First-principles data

Crystal & Symmetry & System & Theory & Remark & Formation energy E_f [eV] \\
\hline
HgGa2S2Se2 & P1 & neutral Ga-site vacancy (VGa) (site 1 of 2), 35-atom cell, from the pure elements & GGA-PBEsol & - & 4.0 \\
Y3Cu2Ga9 & C2/m & neutral Cu-site vacancy (VCu), 28-atom cell, from the pure elements & GGA-PBEsol & - & 0.7 \\
Ta2VPd9 & P4/mmm & neutral Pd antisite on the Ta site (Pd(Ta)), 24-atom cell, from the pure elements & GGA-PBEsol & not the ground state & 0.2 \\
La2FeAlO6 & I4/m & neutral La vacancy, 40-atom cell, from the pure elements & r²SCAN & not the ground state & 10.7 \\
HfAuAg & P4/nmm & neutral Ag vacancy, 24-atom cell, from the pure elements & GGA-PBEsol & - & 0.9 \\
Ba2CaPt7B2 & C2/m & neutral Pt self-interstitial (Pt(i)), 36-atom cell, from the pure elements & rev-vdW-DF2 & doubtful: it includes the strain energy of another functional's geometry & 4.2 \\
Pb3Sn2S5 & Immm & neutral H interstitial (H(i)), 30-atom cell, from the pure elements & PET-MAD-S 1.6 (machine-learned potential) & - & 0.9 \\
Sc2V2Ge2N & I4/mmm & neutral Sc vacancy, 35-atom cell, from the pure elements & HSE & doubtful: it includes the strain energy of another functional's geometry & 3.1 \\
Y8P4Se3 & C2/m & neutral Y-site vacancy (VY) (next to 3 P and 2 Se), 30-atom cell, from the pure elements & HSE & doubtful: it includes the strain energy of another functional's geometry & 3.2 \\
GaAl3P2As2 & R3m & neutral P vacancy (next to 3 Al and 1 Ga), 32-atom cell, from the pure elements & GGA-PBEsol & - & 3.8 \\
Mg2TaPd9 & P4/mmm & neutral Pd-site vacancy (VPd) (site 1 of 4), 24-atom cell, from the pure elements & MS-PBEl & doubtful: it includes the strain energy of another functional's geometry & 2.1 \\
VMo2 & I4/mmm & neutral H interstitial (H(i)), 27-atom cell, Mo-rich & GGA-PBEsol & - & 0.0 \\
Fe3Si & P4/mmm & neutral Fe antisite on the Si site (FeSi), 32-atom cell, Fe-rich & PET-OMat-S (machine-learned potential) & - & 0.1 \\
MgY2HfO6 & R3 & neutral Y-on-Hf antisite, 40-atom cell, from the pure elements & MACE-MPA-0 (machine-learned potential) & - & 2.4 \\
In5GaNAs5 & P1 & neutral Ga antisite on the In site (GaIn) (site 5 of 5), 24-atom cell, from the pure elements & MACE-MPA-0+D3(BJ) (machine-learned potential) & - & -0.3 \\
Ba3Sr3Ca8 & P-1 & neutral Sr antisite on the Ca site (SrCa) (next to 4 Ba, 6 Ca and 2 Sr), 28-atom cell, from the pure elements & r²SCAN & - & 0.0 \\
HfPd2P2 & P-3m1 & neutral Pd vacancy, 30-atom cell, from the pure elements & SevenNet-l3i5 (machine-learned potential) & - & 0.8 \\
ZrTaSn2Se8 & P2/m & neutral Sn-site vacancy (VSn), 36-atom cell, from the pure elements & rVV10 & doubtful: the cell, or its vacuum, may be too small for this result & 2.2 \\
ZrTe3 & - & neutral Te vacancy (next to 4 Zr) in a sheet, 32-atom cell, Te-rich & GGA-PBEsol & - & 2.2 \\
RbNaZnS2 & C2/c & neutral S-site vacancy (VS), 30-atom cell, from the pure elements & LDA & doubtful: it includes the strain energy of another functional's geometry & 3.8 \\
ordered PtS0.75SeTe0.25 & Cm & neutral Se-site vacancy (VSe) (site 1 of 4), 24-atom cell, from the pure elements & r²SCAN & doubtful: it includes the strain energy of another functional's geometry & 1.4 \\
Ba2MgCu3As4 & P-4m2 & neutral As-site vacancy (VAs) (site 3 of 3), 30-atom cell, from the pure elements & r²SCAN & - & 3.2 \\
Ca2PbI6 & P-31m & neutral I-site vacancy (VI), 27-atom cell, from the pure elements & LDA & - & 3.6 \\
Co4Al3Ge & Pmmm & neutral Ge antisite on the Al site (GeAl) (next to 6 Al and 8 Co), 32-atom cell, from the pure elements & GGA-PBEsol & - & 0.8 \\
TiMoCu & P4/nmm & neutral Mo antisite on the Cu site (MoCu), 24-atom cell, from the pure elements & LDA & doubtful: it includes the strain energy of another functional's geometry & 0.9 \\
Zr2NbPt9 & P4/mmm & neutral Nb antisite on the Pt site (NbPt) (site 2 of 4), 24-atom cell, from the pure elements & GGA-PBEsol & - & 1.3 \\
ordered In0.5Ga0.125Al0.375N & Cm & neutral Al-site vacancy (VAl) (site 2 of 3), 32-atom cell, from the pure elements & rev-vdW-DF2 & doubtful: it includes the strain energy of another functional's geometry & 8.9 \\
Mg3Y3RhPd2 & P31m & neutral Pd-site vacancy (VPd), 27-atom cell, from the pure elements & MACE-MPA-0 (machine-learned potential) & - & 2.4 \\
VMo2TaS8 & Imm2 & neutral S-site vacancy (v(S)) (site 3 of 4), 24-atom cell, from the pure elements & SevenNet-l3i5 (machine-learned potential) & doubtful: it includes the strain energy of another functional's geometry & 2.6 \\
NbPd14Au & P4/mmm & neutral Nb-on-Pd antisite (site 2 of 5), 32-atom cell, from the pure elements & MS1 & doubtful: it includes the strain energy of another functional's geometry & -1.6 \\
Ta8Pt & I4/mmm & neutral Ta-site vacancy (VTa) (14-fold site), 27-atom cell, Ta-rich & MACE-MPA-0 (machine-learned potential) & - & 3.0 \\
LiOH & P4/nmm & neutral O-site vacancy (VO), 24-atom cell, from the pure elements & r²SCAN+D3(BJ) & - & 4.4 \\